DFT results

With HSE06 ΔSCF on r²SCAN+rVV10 geometries, we obtain for a surface Ge atom (bonded to 3 Ge, and to Mg of the adsorbate; 0.1 Å above the adsorbate-free surface's top heavy atom) beside the adsorbed product of the step Ge-H* + MgCp2 → Ge-Mg(C5H5)* + CpH on Ge(100)-(2×1), with one H on each dimer atom (coverage 0.78 per nm²) (remark: its lab check passed, but had no case like this; a 3p hole stands in for the 3d one; the product may have lower forms) a Ge 3d5/2 BE (vs. E_vac of the adsorbate-free surface, one-point calibration to experiment) of 33.43 eV and a binding energy offset of the germanium 3d5/2 photoemission peak from the substrate's own peak of -0.27 eV.